First-principles data

[DFT-LDA] RuAgZn2 (P4/mmm), on the lattice of RuCuZn2 (remark: doubtful): Fermi velocity averaged over the Fermi surface = 5.644 10⁵ m/s
[MACE-MPA-0 (machine-learned potential)] La2GeSi (Pmc21): E_f = -0.8 eV/atom